r2SCAN+rVV10 run on bare Al(111), reaction SiH4 → SiH3* + H* (dissociative adsorption), 1.10 nm² cell finished: Si-H distance at the transition state (a bond that the reaction breaks) = 1.80 Å, lower bound on the transition state's imaginary frequency = 176 cm-1